DFT results

We ran DFT (r2SCAN) on trigonal Sr3STe2 (space group No. 164) and found that its length of lattice vector a is 4.578 Å, its c is 11.29 Å, its density ρ is 4.458 g/cm3 and its avg. NN distance r_NN is 3.214 Å.

When orthorhombic titanium nickel silicide (TiNiSi2) (space group No. 31) is calculated with hybrid DFT (HSE06) (remark: doubtful: it includes the strain energy of another functional's geometry), the E_f is -0.58 eV per atom.

When monoclinic Ba4TeSI2 (space group No. 10) is calculated with DFT (LDA), the average DOS within approximately ±0.2 eV of the Fermi level is 0.508 states/eV per atom.

We ran PET-OMAD-S (machine-learned potential) on Hf2Ta2CN (space group Cmmm) (remark: without LO-TO splitting) and found that its highest-frequency Γ mode without LO–TO splitting is 722 cm⁻¹.